Computed values

According to r2SCAN, hexagonal CaPt₃Ga₂ (space group P6/mmm, no. 191) has a nearest neighbours (Pt–Ga) of 2.55 Å and a nearest neighbours (Ca–Ga) of 3.23 Å.